First-principles data

At the r²SCAN level, Co8O23Sr8 in I4/mmm (remark: the magnetic order is undecided) shows a maximum magnetic moment on an individual atom of 2.29 μB, a magnetization of 0.47 T and a magnitude of the spin polarization at the Fermi level of 6 %.

According to r2SCAN+rVV10, Br7Mg2Rb3 in I4/mmm has a bulk modulus B of 24 GPa.